Calculated properties

At the r2SCAN level, HgCu$_2$SiSe$_4$ (Pmn2$_1$, #31) shows a mass per unit volume of 6.19 g/cc, a ΔE vs. competing phases of -3 meV per atom and an E$_{coh}$ per atom of 3.23 eV atom⁻¹. Experiment gives HgCu2SiSe4 (Pmn21) a density of 6.248 g/cm³ (wurtz-stannite, 300 K, X-ray).
At the r2SCAN level, the ZnSrGe(10-13) surface (P6$_3$/mmc, #194) shows a WF of 3.0 eV.
At the r2SCAN level, ZrCu$_2$Sr$_2$S$_5$ (C2/m, #12) shows a bulk elastic modulus of 63 GPa.
According to G₀W₀@r2SCAN, Zn$_2$CdMgSe$_4$ (I-4, #82) has a computed G0W0 band gap of 2.90 eV.